Calculated properties

At the HSE06 level, CdZn3S4 [P-4m2] (remark: without LO-TO splitting) shows a highest optical phonon frequency at Γ of 327 cm⁻¹.

At the LDA level, Pb3CdS2Se2 [R3m] (remark: doubtful) shows an effective mass of electrons of 0.13 m₀.

According to PBEsol, Au3TaSSe3 [R3m] has an effective mass of electrons of 0.18 m₀.

At the r²SCAN+D3(BJ) level, Ca2SnF8 [C2/m] (strained +0.75% in shear between [010] and [001]) shows a theoretical band gap of 5.7 eV.